Calculated properties

Calculations on trigonal Mo2W2SeTe7 in P3m1 (+2% biaxial strain in the (0001) plane) with rev-vdW-DF2 yield a mean biaxial stress (tension positive) of 2.961 GPa. Calculations on hexagonal VSiC2 in P63mc (-2.25% uniaxial strain along [1-100]) with r²SCAN yield a unit-cell parameter a of 3.052 Å, a cell parameter along the c axis of 10.55 Å, a ρ of 3.965 g/cc, a mean nearest-neighbour (NN) spacing of 1.889 Å, a minimum first-shell distance around Si of 1.857 Å and a longest center-to-vertex distance in the Si coordination polyhedron of 1.922 Å.